Calculated properties

formula  symmetry  system  method  remark  computed energy band gap [eV]  measured
Yb-Ga compound YbGa  Pm-3m, No. 221  -  HSE06  4f levels left out  0.0  -
RbScPo2  R-3m, No. 166  -  r2SCAN  -  1.0  -
NaAcTe2  R-3m  (11-20) surface, 4.7 Å film  HSE06  -  3.1  -
B2 RhIn  -  -  HISS  -  0.0  -
zincblende beryllium telluride  -  -  GW (G0W0@PBE)  -  2.8  band gap 2.8 eV (indirect)
NiSiSe  -  (100) film, about 8 Å thick  HISS+SOC  -  0.3  -
magnesium copper phosphide (MgCuP)  P6_3mc, No. 186  (11-20) slab, 9.9-Å-thick slab  r2SCAN+rVV10  doubtful: the cells may differ in a second way, such as a distortion that only some of them made, so their differences needn't come from the stated change  0.9  -
zirconium niobium cobalt germanide (ZrNb2Co4Ge4)  Immm, No. 71  -  HSE06  -  0.0  -
LaPd4In2  I4/mmm  -  rSCAN  -  0.0  -
Ti-Ni compound Ti5Ni3  P4/mmm, No. 123  (110) slab, 4.2-Å-thick slab  HISS  -  0.0  -
Ga3AlN2As2  Cm  (010) surface, 7.1 Å film  PBEsol  -  0.7  -
barium iridium rhodium boride (BaIrRhB2)  I-4m2, No. 119  (100) slab, 3.9-Å-thick slab  r2SCAN+SOC  -  0.0  -
lanthanum cobalt boride (LaCoB2)  Cc, No. 9  -  HLE17  -  0.0  -
scandium ruthenium silicide (Sc4Ru3Si)  -  (110) slab, approximately 9 Å thick, indexed in the ordered unit cell, with Os on the outermost Ru sites  HSE03  -  0.0  -
ordered TiCrAl0.5Ga5.5  Fmm2, No. 42  -  r2SCAN  -  0.0  -
GdVO4  -  (100) film, about 7 Å thick, with S for the outermost O  HISS  -  2.9  -
Co-Ag-Cu compound CoAg2Cu3  P-3m1, No. 164  (11-20) slab, 8.0-Å-thick slab  PBEsol  -  0.0  -
Ta-Mo compound Ta5Mo2  C2/m, No. 12  (001) slab, 21.5-Å-thick slab  r2SCAN  -  0.0  -
magnesium lanthanum hafnium oxide (MgLa2HfO6)  R-3, No. 148  (11-20) slab, 8.6-Å-thick slab  HISS  -  5.6  -
Ti-Al compound Ti2Al  P6_3/mmc, No. 194  (10-10) slab, 15.6-Å-thick slab  HSE12s  -  0.0  -
sodium gallium silicide (NaGaSi)  P6_3/mmc, No. 194  (11-20) slab, 8.2-Å-thick slab  HSE06  -  0.8  -
RbAg2Cl3  Immm  (010) surface, 8.2 Å film  HSEsol  -  3.6  -
Au-Zn compound Au2Zn3  Fdd2, No. 43  (010) slab, 13.2-Å-thick slab  mBEEF  -  0.0  -
strontium mercury germanide (Sr2HgGe)  Fm-3m, No. 225  -  HSE06  -  0.2  -